Compound & System & Theory & Transverse strain in the plane [%] \\
\hline
In6Se5S & sheet, -1% uniaxial strain along a shortest lattice vector & r2SCAN & 0.286 \\
ordered SnS1.5Se0.5 & free-standing 2D crystal, uniaxial ε = +3% along the shortest lattice translation & r2SCAN & -0.754 \\
TiSTe & free-standing 2D crystal, -1.5% in-plane uniaxial strain perpendicular to the shortest lattice vector & PBEsol & 0.223 \\
Ga4N3Cl3 & sheet, +1% uniaxial strain along a shortest lattice vector & LDA & -0.402 \\
ordered Ta0.5Nb0.5SeSI2 & free-standing 2D crystal, +3% in-plane uniaxial strain perpendicular to the shortest lattice vector & PBEsol & -0.540 \\
BiSbTe3 & sheet, +1.5% uniaxial strain in its plane, at right angles to a shortest lattice vector & PBEsol & -0.361 \\
ordered In0.75Ga0.25Te0.5Se0.5 & free-standing 2D crystal, -2% in-plane uniaxial strain perpendicular to the shortest lattice vector & PBEsol & 0.565 \\
HfVSe4 & free-standing 2D crystal, uniaxial ε = +0.5% along the shortest lattice translation & PBEsol & -0.092 \\
HfVSe2Te2 & free-standing 2D crystal, uniaxial ε = -1% along the shortest lattice translation & PBE & 0.339 \\
germanium(II) selenide (GeSe) & free-standing 2D crystal, uniaxial ε = +2.25% along the shortest lattice translation & PBEsol & -1.620 \\
ordered Hf0.4Zr0.2Ti0.4S2 & free-standing 2D crystal, +1% in-plane uniaxial strain perpendicular to the shortest lattice vector & PBEsol & -0.201 \\
WSeTe & free-standing 2D crystal, +2% in-plane uniaxial strain perpendicular to the shortest lattice vector & PBEsol & -0.297 \\
TaSnS4 & free-standing 2D crystal, -1.5% in-plane uniaxial strain perpendicular to the shortest lattice vector & PBEsol & 0.343 \\
ordered Mo0.5W0.5S2 & free-standing 2D crystal, +3% in-plane uniaxial strain perpendicular to the shortest lattice vector & PBE & -0.629 \\
HfSnSe2Te2 & free-standing 2D crystal, +1% in-plane uniaxial strain perpendicular to the shortest lattice vector & PBE & -0.301 \\
SbNbTe4 & sheet, +3% uniaxial strain in its plane, at right angles to a shortest lattice vector & PBEsol & -0.826 \\
ordered MoS0.5Se1.5 & free-standing 2D crystal, -1% in-plane uniaxial strain perpendicular to the shortest lattice vector & PBEsol & 0.225 \\
diantimony trisulfide (Sb2S3) & free-standing 2D crystal, -2% in-plane uniaxial strain perpendicular to the shortest lattice vector & PBEsol & 0.255 \\
W2MoS6 & free-standing 2D crystal, +2.4% in-plane uniaxial strain perpendicular to the shortest lattice vector & PBEsol & -0.471 \\
ordered Sn0.5Ge0.5Se0.5Te0.5 & free-standing 2D crystal, uniaxial ε = +2% along the shortest lattice translation & rev-vdW-DF2 & -1.568 \\
TiSSe & free-standing 2D crystal, +2.4% in-plane uniaxial strain perpendicular to the shortest lattice vector & r2SCAN & -0.450 \\
ordered YCI0.5Br0.5 & free-standing 2D crystal, uniaxial ε = +1% along the shortest lattice translation & PBE & -0.110 \\
NbW3S8 & free-standing 2D crystal, uniaxial ε = +1.2% along the shortest lattice translation & PBEsol & -0.286 \\
TiSnSSe3 & free-standing 2D crystal, uniaxial ε = +1% along the shortest lattice translation & PBE & -0.241 \\
ordered W0.5Mo0.5O3 & free-standing 2D crystal, +1% in-plane uniaxial strain perpendicular to the shortest lattice vector & PBE & -0.195 \\
CoC2N2S2 & free-standing 2D crystal, +1.5% in-plane uniaxial strain perpendicular to the shortest lattice vector & PBE & -0.329 \\
arsenious sulfide (As2S3) & free-standing 2D crystal, +2% in-plane uniaxial strain perpendicular to the shortest lattice vector & PBEsol & -1.723 \\
BiSb3S6 & sheet, +2% uniaxial strain in its plane, at right angles to a shortest lattice vector & PBE & -0.072 \\
tungsten(IV) selenide (WSe2) & free-standing 2D crystal, +6% in-plane uniaxial strain perpendicular to the shortest lattice vector & PBEsol & -1.419 \\
HfVS4 & free-standing 2D crystal, -1.6% in-plane uniaxial strain perpendicular to the shortest lattice vector & PBEsol & 0.224 \\
TaMoSe4 & free-standing 2D crystal, +3% in-plane uniaxial strain perpendicular to the shortest lattice vector & PBE & -0.650 \\
Hg6Si2O7 & free-standing 2D crystal, uniaxial ε = -2.4% along the shortest lattice translation & PBE & 0.775 \\